triclinic CaCoCrWSe₆ in P1̄ was studied in r2SCAN (remark: the magnetic order is undecided), where its net moment equals 0.09 μB/atom.

tetragonal ScTi₂VRu₈Ge₃As in P4/mmm was studied in r2SCAN, where its net moment equals 0.00 μB/atom.

Ga2O(CN2)2 in P42/mnm was studied in r²SCAN+rVV10, where its net moment equals 0.00 μB/atom.

tetragonal LaFeCoP₂ in I4̄m2 was studied in PBEsol, where its net moment equals 0.00 μB/atom.

trigonal Li₄TaV₂Mo₅N₁₂ in P321 was studied in PBEsol, where its net moment equals 0.05 μB/atom.

Y3WN5 in P21/m was studied in r2SCAN, where its net moment equals 0.00 μB/atom.

orthorhombic LuCo₂Tl in Pmma was studied in r2SCAN (remark: the magnetic order is undecided), where its net moment equals 0.00 μB/atom.

Within r2SCAN, tetragonal ZrFe₄Be₈ in I4/mmm is found to have a net moment of 0.61 μB/atom.

Within r2SCAN, trigonal ordered In₀.₅Al₁.₅S₃ in P3₁ is found to have a net moment of 0.00 μB/atom.

orthorhombic Bi₂MnSnS₆ in Pnnm was studied in r²SCAN+rVV10, where its net moment equals 0.00 μB/atom.

Within HSE06+D3, monoclinic CoCrF₇ in C2/m is found to have a net moment of 0.00 μB/atom.

Within r2SCAN, orthorhombic AlF₃ in Pnma is found to have a net moment of 0.00 μB/atom.

triclinic CuAg₂P in P1̄ was studied in r²SCAN+rVV10, where its net moment equals 0.00 μB/atom.

orthorhombic Hf₂SiN₄ in Pnma was studied in r2SCAN, where its net moment equals 0.00 μB/atom.

Within r2SCAN, monoclinic Mg₃GaN₃ in P2/m is found to have a net moment of 0.00 μB/atom.

AlRhZrO5 in Pbca was studied in r2SCAN, where its net moment equals 0.00 μB/atom.

Within r²SCAN+rVV10, triclinic MoNi₃As₃ in P1 is found to have a net moment of 0.00 μB/atom.

Within HSE06, triclinic (NH₄)₂Rb₃Al₄TaF₂₂ in P1 is found to have a net moment of 0.00 μB/atom.

Cs16Ni7MnF48 in Fm-3m was studied in r²SCAN+U (remark: the magnetic order is undecided), where its net moment equals 0.04 μB/atom.

Within PBEsol, FeGe2 in I4/mcm is found to have a net moment of 0.00 μB/atom.

Within r²SCAN+U, orthorhombic Fe₂O(O₂)₂ in Imm2 is found to have a net moment of 0.00 μB/atom.

Within r2SCAN, hexagonal CsLiMgCl₄ in P6₃ is found to have a net moment of 0.00 μB/atom.

Within r2SCAN, tetragonal Mn₂Co₄GeP in P4/mmm is found to have a net moment of 1.38 μB/atom.

Within r2SCAN, BaCr2SnS5 in P-1 is found to have a net moment of 0.00 μB/atom.

Within r2SCAN, trigonal Y₄InN₅ in P3m1 is found to have a net moment of 0.01 μB/atom.

rhombohedral GeRuO₃ in R3̄ was studied in r2SCAN, where its net moment equals 0.00 μB/atom.

Within r²SCAN+rVV10, Co2IrBi in P21/m (remark: the magnetic order is undecided) is found to have a net moment of 1.08 μB/atom.

orthorhombic CaCdSe₂ in Pnma was studied in r2SCAN, where its net moment equals 0.00 μB/atom.

RbF in Pm-3m was studied in r2SCAN, where its net moment equals 0.00 μB/atom.

tetragonal Al₂VO₄ in I4̄2d was studied in r²SCAN+U, where its net moment equals 0.00 μB/atom.

orthorhombic HfMnSi in Pnma was studied in r2SCAN, where its net moment equals 0.00 μB/atom.

Y5Si2 in Pnma was studied in r2SCAN (remark: the magnetic order is undecided), where its net moment equals 0.23 μB/atom.